DFT results

Compound & Space group & System & Functional & Result \\
\hline
Y3ScCSb2 & Immm & 121Sb Mössbauer spectrum & r2SCAN & isomer shift (IS) at the Sb site relative to InSb 1.82 mm/s; eQV_zz(Sb) -2.85 mm/s; V_zz at the Sb nucleus 6.51 ×10²¹ V/m²; EFG asymmetry parameter η at the Sb site 0.14 \\
Ag₂PdRuF₈ & P1̄, #2 & - & r2SCAN & V/N 14.5 Å³ per atom \\
LaPdGe & I4₁md, #109 & - & r2SCAN & interband ε_2 at 3 eV 11; interband ε_2 at 5 eV 8.7 \\
Na2BeBr4 & Pnma & - & r2SCAN+rVV10 & number of electrons in occupied 4p states per Br atom 5.5; centroid of the occupied Br 4p PDOS (E_VBM = 0) -1.14 eV \\